{"compound": "rhombohedral Al2NP", "space_group": "No. 160", "system": "-3.6% biaxial strain in the (0001) plane", "method": "vdW-DF-C09", "theoretical energy band gap [eV]": 0.00}
{"compound": "gamma-Nb4N3", "method": "DFT (r2SCAN)", "lowest zone-centre optic mode frequency (negative when imaginary) [1/cm]": 73.75}
{"compound": "Cs2BaMg2S4", "space_group": "C2/m", "method": "PET-OMAD-S (machine-learned potential)", "remark": "without LO-TO splitting", "highest Γ-point phonon frequency [1/cm]": 379}
{"compound": "CsRbC2N2", "space_group": "Pmm2", "method": "r2SCAN+D4", "mean atomic volume [Å^3/atom]": 28.9}